Simulation summary

AlCrFeScTe6 in P-1
functional: r2SCAN+rVV10
theoretical band gap: 0.00 eV